* PbSn$_2$Si$_5$ (space group Cmm2, orthorhombic): MACE-MPA-0 (machine-learned potential) G$_H$ 18.78 GPa, VRH-averaged elastic modulus E 50.67 GPa, Poisson's ratio (Voigt–Reuss–Hill average) 0.349, polycrystalline longitudinal sound velocity 4.170 km/s, v$_t$ (polycrystal) 2.007 km/s, θ$_D$ from elastic constants 226.6 K
* HfZrTiN3 (space group P3m1): PET-MAD-S 1.6 (machine-learned potential) G$_H$ 140.4 GPa, VRH-averaged elastic modulus E 347.6 GPa, elastic stiffness c11 390.6 GPa, elastic stiffness c12 111.2 GPa, elastic stiffness c13 153.8 GPa, elastic stiffness c33 371.6 GPa
* RuTiBa$_2$O$_6$ (space group Fm-3m, cubic): SevenNet-l3i5 (machine-learned potential) G$_H$ 84.52 GPa, VRH-averaged elastic modulus E 215.3 GPa, Poisson's ratio (Voigt–Reuss–Hill average) 0.274, polycrystalline longitudinal sound velocity 6.454 km/s, v$_t$ (polycrystal) 3.601 km/s, θ$_D$ from elastic constants 504.6 K
* KLiS (space group P63/mmc): r²SCAN G$_H$ 21.81 GPa, VRH-averaged elastic modulus E 52.52 GPa, elastic stiffness c11 68.81 GPa, elastic stiffness c12 16.90 GPa, elastic stiffness c13 15.33 GPa